Calculated properties

IrCo₅ (space group #38), P = 3 GPa by PBE => net moment 1.36 μB per atom